When Cs2Te (Pnma) is measured, the formation enthalpy is -361.42 kJ/mol (solution calorimetry). At the MS0 level, Cs₂Te (cesium telluride) (space group Fm-3m) shows an E_f of -1.1 eV atom⁻¹.
According to r²SCAN+SOC, BaAg₂Sn₂ (space group Fmmm) has a calculated VBM–CBM gap of 0.0 eV.